* amorphous SiO2 with 4.1 OH per 100 Å² of surface, pentakis(dimethylamido)tantalum adsorbed on a full inhibitor layer of bis(dimethylamino)dimethylsilane (bound by SiMe2(NMe2)2 + H* → SiC4H12N* + C2H7N; 2.1 per nm²), less one molecule per cell,, 1.45 nm² cell: ωB97M-V//r2SCAN+rVV10 (remark: not checked against measurements; one patch of a glass that a learned potential made; the reference layer relaxed to a lower form; the slab has a lower form) molecular adsorption energy (negative if bound) -0.97 eV
* amorphous InGaZnO4 cooled from the melt at 270 K/ps, O atom (bonded to 2 In and 1 Ga; 3.34 Å from the defect) at interstitial H (charge -1; as a hydroxyl; nearest metals Zn at 2.4 Å, Ga at 2.4 Å, Ga at 2.5 Å, In at 2.7 Å and Zn at 2.7 Å): r²SCAN (remark: not checked against measurements; a learned potential made the glass; the structure isn't a minimum in HSE06; it may ionize in a larger cell; metals trap two of the electrons, and in HSE06 such forms are almost never as stable as charge +1; without the cell's charged background, about 0.2 eV higher per unit of positive charge; with the core hole its sign may differ) initial-state O 1s binding-energy shift (relative to its element's mean in the defect-free film) 0.09 eV, initial-state O 1s binding-energy shift (relative to the same atom without the defect) 0.01 eV